r²SCAN+rVV10 run on triclinic Sc₄Al₃GaO₁₂ in P1̄ finished: calculated Eg^dir = 5.364 eV
HSE06 hybrid DFT run on hexagonal V₃N in P6₃22, using the Fe₃N cell parameters finished: lowest optical phonon frequency at Γ (imaginary shown as negative) = -71.63 1/cm